{"formula": "BaPt4Bi12", "sg": "Im-3, #204", "xc": "r²SCAN+rVV10", "states at Fermi level with spin-orbit coupling [per eV per atom]": 0.54}
{"formula": "Y3ScPd12", "sg": "P4/mmm, #123", "xc": "r²SCAN", "elastic constant (C11) [GPa]": 196, "elastic constant (C12) [GPa]": 117, "elastic constant (C13) [GPa]": 113, "elastic constant (C33) [GPa]": 198, "elastic constant (C44) [GPa]": 74.1, "elastic constant (C66) [GPa]": 73.6}
{"formula": "CsCr2ThO8", "sg": "P-1, #2", "xc": "r²SCAN+U", "nearest neighbours (Cr–O) [Å]": 1.59, "nearest neighbours (Th–O) [Å]": 2.19, "nearest neighbours (Cs–O) [Å]": 3.25}
{"formula": "Ba2GdCu5S6", "sg": "C2/m, #12", "xc": "r²SCAN", "quadrupole coupling size (Gd) [MHz]": 85.9, "highest NQR line (Gd) [MHz]": 44.4}